DFT results

clean C54-TiSi₂(001), surface Ti atom (bonded to 7 Si, and to O of the adsorbate; 0.1 Å below the adsorbate-free surface's top heavy atom) beside reacted NO (split into N (on Si and Ti) and O (on Si and Ti)), surface coverage 0.64 nm⁻² by PBEsol ΔSCF on r2SCAN+rVV10 geometries (remark: its lab check passed, but had no case like this; the thin slab distorts; the surface is metastable, as it has a lower form; other products may be lower) → titanium 2p3/2 core-electron binding energy shift (ΔCEBE) from the same level in the substrate 0.39 eV
bare TiN(100), surface Ti atom (bonded to H and 5 N; 0.1 Å below the adsorbate-free surface's top heavy atom; one of 2 alike) beside intact adsorbed SiH3(NiPr2), coverage 0.86 per nm² by RPBE ΔSCF on r2SCAN+rVV10 geometries (remark: its lab check passed, but had no case like this) → titanium 2p3/2 core-electron binding energy shift (ΔCEBE) from the same level in the substrate 0.03 eV
hydroxylated (001) surface of anatase TiO₂ with 4.7 terminal OH groups per nm², Ti atom (in C9H21O3Ti; bonded to 3 O, and to 2 O of the surface) of the adsorbed product of the step O-H* + Ti(OiPr)4 → O-Ti(OiPr)3* + iPrOH, surface coverage 0.78 nm⁻² by r2SCAN ΔSCF on r2SCAN+rVV10 geometries (remark: not checked against measurements; the real surface's full reconstruction is left out; the product may have lower forms; less sure for a transition metal in a compound) → core-level Ti 2p3/2 binding-energy shift (relative to Ti bonded to 4 O in gaseous Ti(OiPr)4) 0.23 eV, initial-state part of the Ti 2p3/2 shift (relative to Ti bonded to 4 O in gaseous Ti(OiPr)4) 1.29 eV, final-state (screening) part of the Ti 2p3/2 shift (relative to Ti bonded to 4 O in gaseous Ti(OiPr)4) -1.06 eV